Calculated properties

mBJ run on Na2O4PTl (space group I-42m) finished: effective mass of electrons = 0.81 m_e
v2-sregTM run on Al5PAsSb3 (space group R3m) finished: effective mass of electrons = 0.16 m_e
SOGGA11 run on Al6AsP5 (space group P-4m2) (remark: doubtful) finished: effective mass of electrons = 0.28 m_e
DFT (PBEsol) run on Ga2MgSSeTe2 (space group P1) finished: effective mass of electrons = 0.20 m_e
DFT (PBEsol) run on Ca6HfS3Se5 (space group Fmm2) finished: effective mass of electrons = 0.51 m_e
optB88-vdW run on RbCsZn2As2 (space group P-3m1) (remark: doubtful: the gap is so narrow that the bands may be inverted) finished: effective mass of electrons = 0.03 m_e
r2SCAN meta-GGA run on H2IRbS (space group Pmma) finished: effective mass of electrons = 0.43 m_e
DFT (PBEsol) run on KHgBiBr3Cl3 (space group P1) (remark: doubtful: it relaxed to a cell whose proportions differ from the given one's by over 8%) finished: effective mass of electrons = 0.74 m_e
DFT-LDA run on barium indium oxide (space group P2_1/c) finished: effective mass of electrons = 0.41 m_e
DFT (PBEsol) run on Al5Sb3Se3 (space group Pmm2) finished: effective mass of electrons = 0.20 m_e
DFT (PBEsol) run on In2Na2S3Se (space group C2) finished: effective mass of electrons = 0.25 m_e
r2SCAN+rVV10 run on Sn2Bi2STe4 (space group R3m) (remark: doubtful) finished: effective mass of electrons = 0.23 m_e
DFT (PBEsol) run on Pb2S3SeZn2 (space group R3m) finished: effective mass of electrons = 0.68 m_e
TM run on Ba4O5Pb (space group I4) (remark: doubtful) finished: effective mass of electrons = 0.71 m_e
DFT (PBEsol) run on CsRbThGeS4 (space group P2/m) finished: effective mass of electrons = 0.69 m_e
mBJ run on sodium aluminum iodide (space group I-4) finished: effective mass of electrons = 1.68 m_e
r2SCAN meta-GGA run on Al2AuCuO4 (space group P-6m2) finished: effective mass of electrons = 0.73 m_e
DFT (PBEsol) run on CdMg2PbSSe2Te (space group P1) finished: effective mass of electrons = 0.31 m_e
DFT-LDA run on aluminum orthovanadate (space group Cmcm) (remark: doubtful) finished: effective mass of electrons = 2.19 m_e
r2SCAN meta-GGA run on GaMg2N4Sb (space group Pmn2_1) finished: effective mass of electrons = 0.19 m_e
r2SCAN meta-GGA run on Ac2Te6Tl3Y (space group C2/m) finished: effective mass of electrons = 0.60 m_e
DFT (PBEsol) run on CsKLi2ZrSe4 (space group P2) (remark: doubtful) finished: effective mass of electrons = 1.19 m_e
AK13 run on GeMgP4SiZn (space group I-4) finished: effective mass of electrons = 0.61 m_e
LMBJ run on Ag2NaRbSe2 (space group P-3m1) finished: effective mass of electrons = 0.19 m_e